cobalt(II) telluride in P6₃/mmc, no. 194 / PBEsol / elastic Debye temperature: 327.8 K
3R-silver aluminum oxide, biaxially strained by -1.6% in the (0001) plane / r2SCAN / energy relative to the unstrained cell: 7.587 meV/atom / mean in-plane stress, positive in tension: -6.830 GPa
C11b TaNi₂ / HSE06 / density of states within about 0.4 eV of the Fermi level: 0.300 states/eV per atom / highest zone-centre vibration of the computed cell: 265.5 cm⁻¹
Sc₂Se₂Te in Immm, no. 71 / HSE06 / theoretical band gap: 1.46 eV
Ga₃Al₃P₂Sb₄ in P3m1, no. 156, uniaxial [112̄0] strain of +0.75% / r2SCAN / lowest optical phonon at the zone centre (negative if imaginary): 32.88 cm⁻¹
CsVSe₂ in C2/c, no. 15 / LDA / theoretical band gap: 0.00 eV
EuOH in R3̄m, no. 166, biaxially strained by -4.5% in the (0001) plane / PET-OMat-S (machine-learned potential) / energy relative to the unstrained cell: 38.38 meV/atom / mean in-plane stress, positive in tension: -10.27 GPa
TaHf₂W₃ in P4/mmm, no. 123 / HSE06 / energy of formation: 0.21 eV/atom
Al2InP3 in P6322, -2.4% biaxial strain in the (10-10) plane / PBEsol (remark: without LO-TO splitting) / top optical phonon: 369 cm-1
KLi₂PO₃S in Cm, no. 8 / SevenNet-l3i5 (machine-learned potential) (remark: without LO-TO splitting) / top optical phonon: 1004 cm-1
BeZn4SeTe4 in Imm2, +1% biaxial strain in the (100) plane / PBEsol / theoretical smallest direct gap: 1.281 eV
Ra₂LaRuO₆ in Fm3̄m, no. 225 / r2SCAN (remark: not the ground state; doubtful: two programs disagree under PBEsol) / largest spin moment on one atom: 1.813 μB
RbC₂N₂Br in C2/m, no. 12, lattice fixed to that of KC₂N₂Br / r2SCAN / lowest optical phonon at the zone centre (negative if imaginary): -124.9 cm⁻¹
ScGa2AlN4 in P-42m, -2.4% biaxial strain in the (100) plane / PBE0 / theoretical smallest direct gap: 4.894 eV
CaLa₂Ga₃ in P4/mmm, no. 123, uniaxial [001] strain of -1.2% / HSE06 (remark: without LO-TO splitting) / top optical phonon: 182 cm-1
NaCu₄P₃ in R3̄m, no. 166 / LDA / density of states within about 0.2 eV of the Fermi level: 0.429 states/eV per atom
TiMoGe₂Si₂ in Amm2, no. 38, +2% axial strain along [001] at fixed cross-section / r2SCAN (remark: without LO-TO splitting) / top optical phonon: 329 cm-1
MgZnPb2Br8 in C2/m / SevenNet-l3i5+D3(BJ) (machine-learned potential) / bulk modulus: 17 GPa
tantalum(V) oxide in Pmmn, no. 59, pressure: 5 GPa / HSE06 / theoretical band gap: 3.66 eV; vs experimental value: Ta2O5 (phase not stated): band gap = 4.0 eV (n-type)
CdB₂PbO₆ in R3̄, no. 148 / r2SCAN / lowest optical phonon at the zone centre (negative if imaginary): 116.2 cm⁻¹ / mean electronic relative permittivity: 4.085 / long-wavelength refractive index (mean over directions): 2.021 / birefringence (extraordinary less ordinary index): -0.217
ScAuS2 in P3m1 / RPA@r2SCAN / energy relative to the R-3m structure: 141.4 meV/atom
Ta₂GeSi₃ in Cm, no. 8 / LDA / density of states within about 0.2 eV of the Fermi level: 0.280 states/eV per atom
NiPt2Pd in P4/mmm / PBEsol / energy of formation: -0.07 eV/atom
PtRh₄Au₄ in I4/mmm, no. 139 / BEEF-vdW / volume: 16.4 Å³/atom